Calculated properties

Q: What does r2SCAN give for a Si• dangling bond, back-bonded to O, O and Ge, near the SiO2/Ge(001) interface (1.1 Å into the amorphous SiO2 from interface 2, total charge 0, reaction: Si• + HCl → Si-Cl + H) (remark: one path at one site in one model; not checked against measurements)?
A: The E_IS relative to neutral DB + HCl(g) is 0.37 eV, the E_TS relative to neutral DB + HCl(g) is 0.64 eV and the E(separated products) − E(separated reactants) is 0.16 eV.

Task: estimate the PBE0-D3(BJ)/SMD//B3LYP-D4 result for the aqueous oxidation of the Si-Ge bond of SiH2(OH)-GeH3 (a cluster model of SiGe) by H2O2 with NH3 (3 further explicit waters, etchant at 1 mol/L, its parts already together, multistep oxidation) (remark: this method missed its lab check).
Answer: Gibbs free energy of association of the separated reactants into the reactant complex at 25 °C 11.3 kJ/mol, first transition-state free energy with respect to infinitely separated reactants (silicon–oxygen bond formation and hydrogen transfer, 25 °C) 33.1 kJ/mol, Gibbs energy of the addition intermediate at 25 °C measured from the isolated reactants 24.4 kJ/mol, free energy of the second transition state (formation of the Ge-O bond, cleavage of the Si-Ge and O-O bonds and hydrogen transfer) with respect to the isolated reactants at 25 °C 35.7 kJ/mol and relative free energy of the product complex (PC) at 25 °C, with the sum of the isolated reactants set to zero -424.7 kJ/mol

Task: estimate the harmonic transition-state theory on optB88-vdW//rev-vdW-DF2 result for the reaction Ti(CH3)2Cp2* + H* → Ti(CH3)Cp2* + CH4* on Si/Ti-terminated Ti5Si3(0001) (remark: the same calculation in rev-vdW-DF2 missed its lab check on barriers; the program warned about an electronic state).
Answer: 200 °C forward rate constant per site at unit coverages, log10(k/s⁻¹) -10.6, 300 °C forward rate constant per site at unit coverages, log10(k/s⁻¹) -6.3 and 400 °C forward rate constant per site at unit coverages, log10(k/s⁻¹) -3.2

Q: What does PBE0-D3(BJ)//ωB97X-D3(BJ) give for the gas-phase protolysis SiH2F2 + H2 → SiH3F + HF (remark: the same calculation in ωB97M-V missed its lab check on activation energies)?
A: The enthalpy of the singlet transition state relative to the separated reactants at 298 K is 227.1 kJ/mol.

Q: What does r2SCAN give for a Nb-on-Ru substitution in ruthenium monoaluminide (RuAl) (Pm-3m, cubic) (rich limits set by the pure elements or spontaneous vacancies, ignoring other compounds) (remark: not checked against measurements)?
A: The dissolution energy of Nb from bulk Nb (Ru-rich) is 0.57 eV and the dissolution energy of Nb from bulk Nb (Al-rich) is -0.85 eV.

Q: What does scalar-relativistic Hartree-Fock give for an isolated pair of neutral Lu and Ta atoms (lowest electronic state found, relative to the separate atoms) (remark: not checked against measurements)?
A: The interaction energy at a separation of 0.4 Å is 9846.0 eV, the interaction energy at a separation of 0.45 Å is 6835.4 eV, the interaction energy at a separation of 0.5 Å is 4835.0 eV, the interaction energy at a separation of 0.6 Å is 2472.4 eV, the interaction energy at a separation of 0.7 Å is 1318.3 eV and the interaction energy at a separation of 0.8 Å is 744.4 eV.

Q: What does r2SCAN give for the recoil ejection of SiF from the surface of Cl-terminated Si(111) (initially one Cl per surface Si) with 2.6 Cl atoms per nm² replaced by F (kick along the outward normal to the group SiF as a whole, which has 3 Si-Si bonds to the surface and whose Si lies 2.06 Å below the highest atom, 1.15 nm² cell at 0 K)?
A: The mean length of its Si-Si bonds to the surface before the kick is 2.35 Å, the pre-kick Si-F bond length in the group is 1.61 Å and the net Bader charge on the group before the kick is -0.05 e.

Q: What does r2SCAN on r2SCAN+rVV10 geometries give for an isolated slab with 6 metal-atom layers built from bulk ferroelectric Pca21 ZrO2 in the (010) orientation (polar axis c, with 2 × (O replaced by 2 F) on each face per 27 Å² cell) (remark: not checked against measurements; the bare film is only metastable; it may have no barrier to the lower form; only metastable)?
A: The ΔE per O → 2 F exchange vs. the bare slab (HF in, H2O out, negative if favorable) is -2.514 eV.

Q: What does RPBE//rev-vdW-DF2 give for CH2OH on Ru(10-15) with 2.4 Me-amd nm⁻² preadsorbed (1.69 nm² cell, Me-amd: N,N'-dimethylacetamidinate) (remark: the same calculation in rev-vdW-DF2 missed its lab check on clean surfaces)?
A: The formation energy E_f with respect to gaseous CH4, H2O and H2 is 2.05 eV.

Q: What does r2SCAN+rVV10 give for a free-standing (211) slab of antipolar orthorhombic (Pbca) Hf0.5Zr0.5O2 with 5 cation layers (indexed on a 10.0 × 5.2 × 5.1 Å cell, Hf and Zr in alternate planes, at +1.5% biaxial strain, bare) (remark: not checked against measurements; it may have no barrier to the lower form; only metastable)?
A: The average metal–oxygen bond distance for O bonded to 2 cations on the side with the lower vacuum level is 1.99 Å, the average Bader charge of 2-fold cation-coordinated oxygen at the lower-vacuum-level surface is -1.26 e, the average metal–oxygen bond distance for O bonded to 3 cations on the side with the lower vacuum level is 2.18 Å, the average Bader charge of 3-fold cation-coordinated oxygen at the lower-vacuum-level surface is -1.34 e, the average metal–oxygen bond distance for O bonded to 4 cations on the side with the lower vacuum level is 2.20 Å and the average Bader charge of 4-fold cation-coordinated oxygen at the lower-vacuum-level surface is -1.34 e.

Task: estimate the CCSD(T)//ωB97X-D3(BJ) result for the gas-phase dissociation Te(NHMe)(NEtMe) → Te(NEtMe) + NHMe (remark: not checked against measurements).
Answer: bond dissociation energy D_0 2.05 eV

Task: estimate the LAK on r2SCAN geometries result for a Ga atom (bonded to 4 O; 2.42 Å from the defect) at an O vacancy with one H 2.7 Å away (charge -1; as H on metal; the missing O was bonded to 2 In and 2 Zn; the metals nearest to the vacant site are In at 1.7 Å, Zn at 1.9 Å, In at 2.0 Å, Zn at 2.7 Å and Ga at 3.6 Å) in amorphous indium gallium zinc oxide with an atomic ratio of In:Ga:Zn = 5:1:6 (remark: such values missed their lab check; a learned potential made the glass; it may ionize in a larger cell; metals trap two of the electrons, and in HSE06 such forms are almost never as stable as charge +1).
Answer: ⁷¹Ga C_Q -12.9 MHz